Computed values

We ran DFT-r2SCAN on Ir2Si (space group Pnma) and found that its mean Bader charge (Ir) is -0.78 e and its mean Bader charge (Si) is 1.57 e.
We ran DFT-r2SCAN on InOsO4 (space group P2_1/c) and found that its net moment is 0.0 μB/atom.
When Zr3Ir2AuZn3 (space group P-62m) is calculated with DFT-r2SCAN, the shear modulus is 59.3 GPa, the Young's modulus is 158 GPa, the Poisson ratio is 0.33, the density is 11.2 g/cm³, the hydrostatic bulk modulus is 154 GPa and the universal anisotropy index is 0.76.
When Sr4Ir2Zn3 (space group C2/m) is calculated with DFT-r2SCAN, the states at the Fermi level per eV per atom of its element (Sr 4d) is 0.56, the states at the Fermi level per eV per atom of its element (Ir 5d) is 0.39 and the states at the Fermi level per eV per atom of its element (Zn 3d) is 0.011.
When the 99Ru Mössbauer spectrum of Sc5Ru6Al (space group Immm) is calculated with DFT-r2SCAN, the mean isomer shift against Ru metal is -0.19 mm/s.
We ran DFT-r2SCAN on BaIr2Al5 (space group Immm) and found that its nearest neighbours (Ir–Al) is 2.34 Å and its nearest neighbours (Ba–Al) is 3.62 Å.
We ran DFT-r2SCAN on Sm2Fe17H3 (space group R-3m) and found that its net moment without 4f moments is 43.04 μB per formula unit, its magnetisation without 4f moments is 1.86 T and its spin polarisation at Fermi level percent without 4f moments is -43.
When SrCuAu (space group P-6m2) is calculated with DFT-r2SCAN, the nearest neighbours (Cu–Au) is 2.57 Å and the nearest neighbours (Sr–Au) is 3.30 Å.
When rubidium germanium bromide (space group R3m) is calculated with r2SCAN+rVV10, the mean electron mass is 0.29 m_e.
When Mg2HfTa3N6 (space group C2/m) is calculated with DFT-r2SCAN, the mean Bader basin volume (Mg) is 4.5 Å³, the mean Bader basin volume (Hf) is 10.4 Å³, the mean Bader basin volume (Ta) is 10.9 Å³ and the mean Bader basin volume (N) is 12.4 Å³.
We ran DFT-r2SCAN on ordered Sr0.5Ca0.5Au (space group Amm2) and found that its interband ε2 (3 eV) is 7.3 and its interband ε2 (5 eV) is 4.9.
When LiGdOSe (space group P4/nmm) is calculated with DFT-r2SCAN, the mean field temperature is 12 K, the Curie Weiss temperature is -26 K, the magnon bandwidth is 0.85 meV and the fastest magnon speed is 0.19 km/s.
When Rb2SeI2Br4 (space group I4/m) is calculated with r2SCAN+rVV10, the distance to the next valence band is 0.00 eV.
When SrCa2Zn3 (space group P4/mmm) is calculated with DFT-r2SCAN, the width of hyperbolic range is 0.00 eV and the mean interband ε2 from 800 to 2500 nm is 18.
We ran DFT-r2SCAN on K3Ac2CdO6 (space group C2/m) and found that its states at Fermi level with spin-orbit coupling is 0.31 per eV per atom.
We ran DFT-r2SCAN on Zr3Nb2Ga3 (space group P6_3/mcm) and found that its volume is 19 Å³/atom.